An O atom (in C6H18HfN3OZn; bonded to Hf and Zn; accepting an H bond from O) of the adsorbed product of the step Zn-O-H* + Hf(NMe2)4 → Zn-O-Hf(NMe2)3* + HNMe2 (earlier: ZnMe2 binds at O-H and loses Me as CH4, then H2O replaces the grafted group's Me with OH, releasing CH4) on α-cristobalite SiO2(101) with 4.9 single silanols per nm² (coverage 0.61 per nm²) was studied in PBEsol ΔSCF on r²SCAN+rVV10 geometries (remark: its lab check passed, but had no case like this; the product may have lower forms), where its O 1s XPS binding energy referred to the vacuum level of the surface before adsorption and calibrated to a single measured peak equals 535.67 eV and its O 1s CLS relative to the substrate component equals -2.27 eV.
An O atom (bonded to C, and to Hf of the surface; accepting an H bond from O) of intact adsorbed acetylacetone (enol) on pristine (-111) facet of m-HfO2 (coverage 0.76 per nm²) was studied in r²SCAN ΔSCF on r²SCAN+rVV10 geometries (remark: its lab check passed, but had no case like this; at best metastable, as a reacted form is lower), where its O 1s XPS binding energy referred to the vacuum level of the surface before adsorption and calibrated to a single measured peak equals 536.63 eV, its O 1s CLS relative to the substrate component equals 1.15 eV, its initial-state contribution to the substrate-referenced oxygen 1s binding-energy shift equals 0.37 eV and its ΔBE_final(O 1s) vs. substrate peak equals 0.78 eV.